First-principles data

Hf substituting for Al near the a-HfO2/a-Al2O3 interface (1.1 Å into the amorphous Al2O3 from interface 1, at a site bonded to 5 O) was studied in hybrid DFT (HSE06) (remark: one site in one model), where its net spin polarization N↑ − N↓ in charge state -1 equals 0.00 μB, its distance from the Hf atom to its nearest bonded neighbor, O, in the -1 charge state equals 2.007 Å and its IAO atomic charge of Hf for the defect in charge state -1 equals 1.36 e. an extra Al atom on the surface of free-standing puckered monolayer SnSe was studied in hybrid DFT (HSE06) (remark: such sites, shapes and spins missed their lab check), where its net spin polarization N_↑ − N_↓ in the +2 charge state equals 1 μB, its shortest Al–Se bond length, charge state +2 equals 2.43 Å, its vertical distance of Al above the outermost atomic plane, charge +2 equals 0.99 Å, its Bader net charge on aluminum in charge state +2 equals 1.44 e, its net spin polarization N_↑ − N_↓ in the +1 charge state equals 0.0 μB and its shortest Al–Se bond length, charge state +1 equals 2.72 Å. Ni_Mo + H adatom pair in a suspended 2H-MoS2 monolayer was studied in hybrid DFT (HSE06) (remark: the spin is unsure; may be a broken-symmetry spin state; such sites, shapes and spins missed their lab check), where its net spin polarization N_↑ − N_↓ in the +1 charge state equals 0.0 μB. C_O with added H near the a-Al2O3/a-InGaZn4O7 interface (1.9 Å into the amorphous InGaZn4O7 from interface 1) was studied in hybrid DFT (HSE06) (remark: one site in one model), where its net spin polarization N↑ − N↓ in charge state +1 equals 0.00 μB. Within HSE06+D3(BJ), a complex of added H and an O dangling bond (two Hf nearest neighbors) in the vicinity of the a-HfO2/single-layer MoS2 interface (1.2 Å into the amorphous HfO2 from interface 1) (remark: one site in one model) is found to have a net spin polarization N↑ − N↓ in charge state 0 of 0.00 μB. Within hybrid DFT (HSE06), substitutional O on an As site near the Al2O3/In0.5Ga0.5As(001) interface with As-terminated In0.5Ga0.5As (7.3 Å into the In0.5Ga0.5As from interface 1, the upper As-terminated (001) face of In0.5Ga0.5As against Al2O3, at a site bonded to 2 Ga + 2 In) (remark: one site in one model) is found to have a net spin polarization N↑ − N↓ in charge state -1 of 0.00 μB, a distance from the O atom to its nearest bonded neighbor, Ga, in the -1 charge state of 1.861 Å and an IAO atomic charge of O for the defect in charge state -1 of -0.80 e. a Ga vacancy near the interface of a HfO2 layer on a GaAs(110) substrate (3.3 Å into the GaAs from interface 2, the lower (110) face of GaAs against HfO2, at a site bonded to 4 As) was studied in hybrid DFT (HSE06) (remark: one site in one model; the defect moves or rebonds away from this site), where its net spin polarization N↑ − N↓ in charge state +3 equals 0.00 μB and its smallest As-As interatomic distance across the vacant site (charge state +3) equals 2.48 Å. Within hybrid DFT (HSE06), C on Si's site with added H near the SiO2/4H-SiC(11-20) interface (2.3 Å into the 4H-SiC from interface 1) (remark: one site in one model; its depth differs with its charge) is found to have a net spin polarization N↑ − N↓ in charge state +1 of 0.00 μB. C on S's site in free-standing monolayer WS2 (2H) under 2% biaxial compression was studied in hybrid DFT (HSE06) (remark: such sites, shapes and spins missed their lab check), where its net spin polarization N_↑ − N_↓ in the -2 charge state equals 0.0 μB, its shortest C–W bond length, charge state -2 equals 2.01 Å and its Bader net charge on carbon in charge state -2 equals -1.18 e. Within hybrid DFT (HSE06), N substituting for O near the a-HfO2/a-InGaZn4O7 interface (0.8 Å into the amorphous InGaZn4O7 from interface 2, at a site bonded to 1 Hf + 1 In + 2 Zn) (remark: one site in one model) is found to have a net spin polarization N↑ − N↓ in charge state -1 of 0.00 μB, a distance from the N atom to its nearest bonded neighbor, Zn, in the -1 charge state of 1.911 Å and an IAO atomic charge of N for the defect in charge state -1 of -1.33 e. Within hybrid DFT (HSE06), oxygen vacancy near the interface of germanium (001) with SiO2 (5.3 Å into the amorphous SiO2 from interface 2, at a site bonded to 2 Si) (remark: one site in one model) is found to have a net spin polarization N↑ − N↓ in charge state +1 of 1 μB, a smallest Si-Si interatomic distance across the vacant site (charge state +1) of 4.21 Å and a largest atomic Hirshfeld spin population, on Si, charge state +1 of 0.68 μB. Within hybrid DFT (HSE06), oxygen vacancy near the interface of germanium (001) with GeO2 (2.7 Å into the amorphous GeO2 from interface 1, at a site bonded to 2 Ge) (remark: one site in one model; its rebonding leaves an atom further out short of a bond) is found to have a net spin polarization N↑ − N↓ in charge state -2 of 0.00 μB and a smallest Ge-Ge interatomic distance across the vacant site (charge state -2) of 4.98 Å. Within hybrid DFT (HSE06), a P vacancy near the interface of pseudomorphic In0.5Ga0.5P on GaAs(001) (3.5 Å into the In0.5Ga0.5P from interface 1, at a site bonded to 2 Ga + 2 In) (remark: one site in one model) is found to have a net spin polarization N↑ − N↓ in charge state -1 of 0.00 μB and a minimum Ga-In distance across the vacancy (q = -1) of 2.90 Å. an adatom of N on free-standing monolayer ZrNCl (β) was studied in hybrid DFT (HSE06) (remark: the same atoms are lower as another defect; such sites, shapes and spins missed their lab check), where its net spin polarization N_↑ − N_↓ in the +1 charge state equals 0.0 μB and its net spin polarization N_↑ − N_↓ in the 0 charge state equals 1 μB. threefold-coordinated Ge (three Ge neighbours) with added SH, close to the interface of Al2O3 on Ge(001) (0.5 Å into the Ge from interface 2, the lower (001) face of Ge against Al2O3) was studied in hybrid DFT (HSE06) (remark: one site in one model), where its net spin polarization N↑ − N↓ in charge state 0 equals 0.00 μB. a complex of one oxygen vacancy and 2 hydrogen atoms near the interface of Si4O5N2 on Si(001) (4.7 Å into the amorphous Si4O5N2 from interface 1) was studied in hybrid DFT (HSE06) (remark: one site in one model; the passivant doesn't stay bonded at the defect), where its net spin polarization N↑ − N↓ in charge state +2 equals 0.00 μB. the system of one B atom and an unsupported 1H-WS2 monolayer with one vacant S site in its upper face (where it lands from below) was studied in r2SCAN+rVV10 (remark: bonds of the sheet break open), where its net magnetic moment equals 1 μB. N on O's site near the interface of SiO2 on Si(001) (5.5 Å into the amorphous SiO2 from interface 2, at a site bonded to 2 Si) was studied in hybrid DFT (HSE06) (remark: one site in one model), where its net spin polarization N↑ − N↓ in charge state -1 equals 0.00 μB, its distance from the N atom to its nearest bonded neighbor, Si, in the -1 charge state equals 1.613 Å and its IAO atomic charge of N for the defect in charge state -1 equals -1.24 e. H_i near the SiO2/Si-strained Si0.5Ge0.5(001) interface (8.6 Å into the Si0.5Ge0.5 from interface 1, bonded to 1 Ge + 1 Si at charge +1, bonded to 1 Si at charge -1) was studied in hybrid DFT (HSE06) (remark: one site in one model), where its net spin polarization N↑ − N↓ in charge state -1 equals 0.00 μB, its distance from the H atom to its nearest bonded neighbor, Si, in the -1 charge state equals 1.616 Å and its IAO atomic charge of H for the defect in charge state -1 equals -0.21 e. near-interface O interstitial in Si2N2O/Si(001) (0.6 Å into the Si from interface 2, bonded to 2 Si at charge 0, bonded to 2 Si at charge -2) was studied in hybrid DFT (HSE06) (remark: one site in one model; the defect moves or rebonds away from this site), where its net spin polarization N↑ − N↓ in charge state 0 equals 0.00 μB, its distance from the O atom to its nearest bonded neighbor, Si, in the 0 charge state equals 1.624 Å and its IAO atomic charge of O for the defect in charge state 0 equals -0.91 e. Within hybrid DFT (HSE06), an N vacancy with added F near the interface of pseudomorphic Al0.25Ga0.75N on GaN(0001) (1.6 Å into the Al0.25Ga0.75N from interface 2, the N face, (000-1), of GaN against Al0.25Ga0.75N) (remark: one site in one model) is found to have a net spin polarization N↑ − N↓ in charge state +1 of 1 μB, a distance from the F atom to its nearest bonded neighbor, Al, in the +1 charge state of 1.788 Å, an IAO atomic charge of F for the defect in charge state +1 of -0.46 e and a largest atomic Hirshfeld spin population, on Ga, charge state +1 of 0.27 μB. Hf on Si's site near the interface of monoclinic HfO2(001) on amorphous SiO2 (1.6 Å into the amorphous SiO2 from interface 2, at a site bonded to 4 O) was studied in hybrid DFT (HSE06) (remark: one site in one model), where its net spin polarization N↑ − N↓ in charge state -1 equals 1 μB, its distance from the Hf atom to its nearest bonded neighbor, O, in the -1 charge state equals 1.914 Å, its IAO atomic charge of Hf for the defect in charge state -1 equals 1.32 e and its largest atomic Hirshfeld spin population, on Hf, charge state -1 equals 0.55 μB. Within hybrid DFT (HSE06), oxygen interstitial close to the amorphous Al2O3/amorphous SiO2 interface (0.7 Å into the amorphous SiO2 from interface 2, bonded to 1 Al + 1 Si at charge +1, bonded to 1 Al + 1 Si at charge -2) (remark: one site in one model; the defect moves or rebonds away from this site; its depth differs with its charge) is found to have a net spin polarization N↑ − N↓ in charge state -2 of 0.00 μB, a distance from the O atom to its nearest bonded neighbor, Si, in the -2 charge state of 1.573 Å and an IAO atomic charge of O for the defect in charge state -2 of -0.94 e. Within hybrid DFT (HSE06), a Ga dangling bond (backed by three N) with added F near the interface of Si3N4 on the polar faces of Al0.25Ga0.75N (0.6 Å into the Al0.25Ga0.75N from interface 1, the metal face, (0001), of Al0.25Ga0.75N against Si3N4) (remark: one site in one model; the passivant also bonds to other atoms) is found to have a net spin polarization N↑ − N↓ in charge state 0 of 0.00 μB, a distance from the F atom to its nearest bonded neighbor, Si, in the 0 charge state of 1.828 Å and an IAO atomic charge of F for the defect in charge state 0 of -0.48 e.